The reaction EtSH → SEt* + H* (by S-H scission; EtSH = ethanethiol) on amorphous HfO2 surface with an OH density of 6.7 nm⁻² (1.19 nm² cell) was studied in r2SCAN+rVV10 (remark: one patch of a glass that a learned potential made; other bonds change too), where its Bader atomic charge of the Hf atom taking part in the reaction, at the transition state equals 2.68 e, its Bader atomic charge of the O atom taking part in the reaction, at the transition state equals -1.27 e, its Bader atomic charge of the S atom taking part in the reaction, at the transition state equals -0.47 e and its Bader atomic charge of the H atom taking part in the reaction, at the transition state equals 0.42 e.